Computed values

The (11-20) surface of AuCoO2 (R-3m) (7.2 Å film) was studied in r²SCAN, where its specific surface energy equals 1.37 J/m^2.

A (1 1 0)-oriented surface of MoIr (P4/mmm) (slab thickness = 7.7 Å) was studied in MACE-MPA-0 (machine-learned potential), where its specific surface energy equals 3.10 J/m^2.

The (110) surface of Ir2ZnGa (P4/mmm) (8.5 Å film) was studied in GGA-PBEsol, where its specific surface energy equals 2.06 J/m^2.

Within GGA-PBEsol, a (1 0 1)-oriented surface of Ti3Mo2Al (P4/mmm) (slab thickness = 12.1 Å) is found to have a specific surface energy of 2.57 J/m^2.

A (0 1 0)-oriented surface of ScNiGe (Pnma) (slab thickness = 4.0 Å) was studied in PET-OMat-S (machine-learned potential), where its specific surface energy equals 1.55 J/m^2.

The (111) surface of YbTl3 (Pm-3m) (5.4 Å film) was studied in HSE (remark: doubtful: it includes the strain energy of another functional's geometry), where its specific surface energy equals 0.42 J/m^2.

Within r²SCAN, a (1 0 0)-oriented surface of Cs2AgAuCl2Br4 (I4/mmm) (slab thickness = 7.5 Å) is found to have a specific surface energy of 0.16 J/m^2.

Within HSE, a (1 0 0)-oriented surface of K2SnBr4 (C2/m) (slab thickness = 6.2 Å) is found to have a specific surface energy of 0.14 J/m^2.